| formula | space group | theory | result |
|---|---|---|---|
| orthorhombic SrMnO2I | Cmcm, No. 63 | r2SCAN+U | largest local spin moment inside an integration sphere 3.24 μB |
| triclinic C20H44Li2N4 | P-1, No. 2 | r2SCAN+rVV10 | closest C–H contact distance 1.09 Å; closest C–N contact distance 1.45 Å; closest Li–N contact distance 2.03 Å |